formula & symmetry & theory & remark & energy of mixing from BP and BN in the Fm-3m structure [meV/atom] \\
\hline
cubic B$_{4}$P$_{3}$N & Pm$\bar{3}$m, No. 221 & MACE-MPA-0 (machine-learned potential) & doubtful: the cell and its end members may not have kept one structure & 288.7 \\
cubic B$_{4}$PN$_{3}$ & Pm$\bar{3}$m, No. 221 & MACE-MPA-0 (machine-learned potential) & doubtful: the cell and its end members may not have kept one structure & 638.2 \\